CoCu (P-6m2), +1.6% uniaxial strain along [11-20], other dimensions held
functional: PBE
total magnetic moment per atom: 0.8 μB per atom

LiRbO (#194)
functional: optB88-vdW
remark: without LO-TO splitting
highest-frequency Γ mode without LO–TO splitting: 527 cm-1

ZnTa2Ge (#47)
functional: PET-OMat-S (machine-learned potential)
mean atomic volume: 16 Å^3/atom

GeBi2Se2Te2 (Imm2)
functional: PBE
ΔE_f: -0.2 eV per atom

zinc blende FeN (#216), +2.4% biaxial (001) strain at constant perpendicular cell length
functional: r²SCAN
electronic density of states near the Fermi level (within about 0.2 eV): 0.575 states/eV per atom
average Fermi velocity: 3.918 10⁵ m/s
energy relative to the unstrained structure: 20.07 meV per atom
direction-averaged in-plane stress σ_ip (positive for tension): 13.80 GPa

PbCo4Fe2Si (#166), ε_biax = +0.5% in the (0001) plane
functional: RPBE
total magnetic moment per atom: 1.2 μB per atom

Ti6CN5 (#10)
functional: LDA
remark: doubtful: it includes the strain energy of another functional's geometry
ΔE_f: -2.2 eV per atom

GaP
functional: SevenNet-0 (machine-learned potential)
calculated Vickers hardness (empirical relation): 4.149 GPa
polycrystalline P-wave velocity: 5.188 km/s
polycrystalline shear wave velocity: 2.620 km/s
elastic Debye temperature θ_D: 317.5 K
experiment: Knoop hardness = 964 kgf/mm² (zincblende), longitudinal speed of sound = 6.32 km/s (298 K), transverse speed of sound = 3.75 km/s, Debye temperature = 444 K (from elastic constants)